First-principles data

## V10Ta3S24 (Cm)
a learned potential, on slabs that it relaxed and DFT didn't results
Wulff-averaged surface energy from slabs optimized by a machine learning interatomic potential without DFT relaxation: 0.62 J m-2
Wulff area fraction of the main facet family from slabs relaxed with a machine-learning potential but not with DFT: 21 %
flatness of the equilibrium crystal shape from slabs relaxed with a machine-learning potential rather than DFT: 1.54
Wulff shape elongation (MLIP-relaxed slabs, no DFT relaxation): 1.02
Wulff shape sphericity (MLIP-relaxed slabs, no DFT relaxation): 0.92

## Mg4ZnO5 (C2/m)
HSE06 results
computed minimum direct band gap: 5.54 eV

## MnFe5Si4 (Cmcm), (111) surface
r2SCAN results
surface energy γ: 1.90 J m-2

## corundum-type Ti2O3 (R-3c), (01-12) surface
PBEsol results
surface energy γ: 1.19 J m-2

## claudetite II (As2O3), Ni interstitial
the study of a defect (r²SCAN+rVV10, against HSE06's band edges) results
E_f(defect) at EF = (EV + EC)/2 for the most favorable chemical potentials: 2.20 eV
formation energy of interstitial Ni at mid-gap, referenced to elemental Ni: 1.60 eV

## ZrSiAs (P4/nmm), (001) surface, sites: 1
RPA, on RPBE's structures results
ΔE_H* (RPA): -0.29 eV

## ReTaO6 (Cmme), (001) slab
r2SCAN results
surface energy γ: 0.00 J m-2

## RuNiSb6 (Pn-3), (100) slab, without spin polarization
r2SCAN results
vacuum work function: 4.58 eV

## CoTe3 (P-31m), (11-22) surface, no spin
r²SCAN+rVV10 results
vacuum work function: 4.85 eV

## GeAs2Se4 (P4_2/m)
r²SCAN+rVV10 results
net magnetic moment μ: 0.00 μ_B/atom

## Mn5Ga2N (Cmmm)
r2SCAN results
shear elastic modulus: 77 GPa
Young's modulus: 184 GPa

## Cu4Ru2Ba2As5 (I4/mmm)
r2SCAN results
formation energy per atom: -0.55 eV/atom

## MgLi3Cs4SbTe3 (C2/m), (001) slab
r²SCAN+rVV10 results
ionization potential (semilocal DFT): 1.95 eV
χ (semilocal DFT): 0.21 eV

## V2Si4O13 (C2)
r²SCAN+U results
formation energy per atom: -2.76 eV/atom

## Nb7TaLi8O24 (R3), (10-11) slab
r2SCAN results
surface energy γ: 0.92 J m-2

## Bi3Sb3F22 (P1)
HSEsol results
net magnetic moment μ: 0.00 μ_B/atom

## V15Sc3C13 (P2/m)
r2SCAN results
bulk modulus K: 208 GPa

## Ta2ReFeAl2 (Cmcm), (010) surface
r2SCAN results
vacuum work function: 4.20 eV

## CaLa3Hf2Ru2O12 (P1), (01-1) surface
r2SCAN results
surface energy γ: 1.39 J m-2

## GaRu2Dy2Si3 (Amm2)
r2SCAN results
remark: 4f moments left out
net magnetic moment μ: 0.00 μ_B/atom

## Nb2BaO4 (P2_12_12_1)
r2SCAN results
V/N: 14.3 Å^3/atom

## Nb2C (Fd-3m)
r2SCAN results
volumetric mass density: 7.73 g cm⁻³
cohesive energy (E_coh): 7.29 eV/atom
DOS at EF: 0.968 per eV per atom
observed: Nb2C (hexagonal, P63/mmc): cohesive energy 8.1 eV per atom (atomization energy from thermochemical data at 298 K); Nb2C (orthorhombic): density 7.85 g/cm³ (theoretical (fully dense))

## CuGeSbI3 (P-3m1)
HSE06 with spin-orbit coupling results
computed bandgap: 1.46 eV

## RuMg3I8 (P-3m1)
HSE06+D3 results
computed minimum direct band gap: 2.91 eV
volumetric mass density: 5.37 g cm⁻³
decomposition energy ΔEd (compound minus competing phases): -5 meV atom⁻¹

## Zr2KO3 (P6_3/mmc)
r2SCAN results
shear elastic modulus: 46 GPa
Young's modulus: 124 GPa

## BeNa2SiSe4 (I-4)
r2SCAN results
CB to CB+1 separation ΔE at the CBM k-point: 0.33 eV
minimum splitting between the top two valence bands near the VBM: 0.49 eV
lowest hole effective mass in any crystal direction: 0.41 mₑ
largest principal effective mass of holes: 1.00 mₑ
energy separation between the VBM and the opposite-spin valence band edge: 0.00 eV
vertical energy spacing from the valence band edge to the next band below: 0.57 eV

## VZn2O4 (Imma), element: O, face: (1 1 0)
r²SCAN+U results
surface V_O formation energy: 2.74 eV

## Sn4Co4Mn2Nb (P4/mmm)
r2SCAN results
maximum on-site magnetic moment: 3.88 μ_B
magnetization: 0.00 T
absolute value of the spin polarization at EF: 0.00 %
energy advantage of parallel spin alignment over the best alternative arrangement: -19 meV per magnetic atom

## Cd2Cr3IrSe8 (P4332)
r2SCAN results
V/N: 22.4 Å^3/atom

## ZrAgRbS3 (Cmcm)
r2SCAN results
electronic part of the relative permittivity at the r²SCAN level: 6.60

## Zn4Pt9Mg12 (F-43m)
r2SCAN results
V/N: 16.8 Å^3/atom

## PbGe3O8 (P-3m1), (0001) slab
HSE06, as a correction to r²SCAN+rVV10 results
remark: about 0.4 eV more on a face of like energy
ionisation energy calculated with HSE06: 7.67 eV
EA (HSE06, most stable surface): 5.01 eV